DFT results

N on O's site with added F near the interface of amorphous SiO2 on amorphous InGaZnO4, 1.3 Å into the amorphous InGaZnO4 from interface 1 by HSE06 hybrid DFT (remark: one site in one model; includes a wider rearrangement of the stack; an unsure charge correction; its depth differs with its charge; not checked against measurements) => binding energy (positive if bound) relative to interstitial F 5.1 Å into the amorphous InGaZnO4 (Fermi level at the VBM of amorphous InGaZnO4) 2.79 eV